Crystal, Symmetry, Case, Method, E_vac − EF [eV]
(100) CoSbO4 surface, "I-4m2, no. 119", 5.9 Å film, DFT-PBE, 5.6
AlCu3, -, "(111) film, about 8 Å thick, with In for the outermost Al", DFT-PBE, 4.4